{"formula": "ordered Cs0.5Rb1.5K0.5Na0.5As", "sg": "P3m1", "xc": "PET-OMat-S (machine-learned potential)", "bulk modulus [GPa]": 11}
{"formula": "ScWO4", "sg": "Cmmm", "case": "(010)-oriented surface, 10.4 Å thick layer", "xc": "HSE06", "N(E) within ~0.2 eV of EF [states/eV per atom]": 0.245}
{"formula": "La4AsTe3", "sg": "R-3m", "case": "(10-10)-oriented surface, 5.1 Å thick layer", "xc": "SG4", "remark": "doubtful: it includes the strain energy of another functional's geometry", "surface energy [J/m2]": 0.8}
{"formula": "ScTiO", "sg": "P4/nmm", "case": "(110) surface, 8.9 Å film", "xc": "LDA", "WF [eV]": 2.6}
{"formula": "In2AlNAs2", "sg": "I-4m2", "xc": "r2SCAN+D3(BJ)", "E_form [eV per atom]": -0.2}
{"formula": "WCo2Ni", "sg": "I-4m2", "xc": "SevenNet-0 (machine-learned potential)", "VRH shear modulus G [GPa]": 73.01, "VRH Young's modulus [GPa]": 199.7, "elastic constant C11 [GPa]": 300.6, "elastic constant C12 [GPa]": 236.4, "elastic constant C13 [GPa]": 217.6, "elastic constant C33 [GPa]": 323.4}
{"formula": "Zr4PtGa", "sg": "I422", "case": "substitutional Y impurity at the Zr site, 1-in-16 replacement", "xc": "r²SCAN", "substitutional energy [eV]": 0.4}
{"formula": "Ta2VFe", "sg": "P4/mmm", "case": "(110)-oriented surface, 8.7 Å thick layer", "xc": "PBEsol", "WF [eV]": 4.6}
{"formula": "Cs3MnO3", "sg": "P1", "case": "neutral Cs vacancy (5-fold site), 28 atoms per supercell, pure elements as reference", "xc": "r²SCAN", "formation enthalpy [eV]": 1.1}
{"formula": "SrLa2HfO6", "sg": "R3", "case": "neutral La vacancy (site 1 of 2), supercell size: 40 atoms", "xc": "r²SCAN", "average outward displacement of the defect's nearest neighbors [angstrom]": 0.428, "maximum change in position of a host atom [angstrom]": 0.479}
{"formula": "La8AgSn2", "sg": "C2/m", "xc": "r²SCAN", "shortest nearest-neighbor distance [angstrom]": 3.138}
{"formula": "Ta15PbW16", "sg": "I4mm", "xc": "r²SCAN", "unit-cell parameter a [angstrom]": 9.089, "c lattice constant [angstrom]": 13.17}